{"compound": "rutile TiO2 with 2 Ti replaced by Y and 1 oxygen vacancy in a supercell of 8 formula units", "system": "lowest arrangement found, (101) film clamped to the lattice of IrO2, space group P1", "method": "LDA", "remark": "not checked against measurements; the rutile cell is partly reconstructed; the film keeps a shear from its dopants' order", "basal-parameter misfit strain imposed on the film plane (+ tensile, − compressive) [%]": -5.45, "in-plane strain εc imposed through lattice constant c (tensile > 0) [%]": 1.28}